Computed values

With HSE with exact exchange tuned to Koopmans' condition for each design, we obtain for a hole polaron in MgO strained by +0.7% and 0% a hopping barrier of 0.0963 eV and a residual energy after hole removal of 0.000 eV.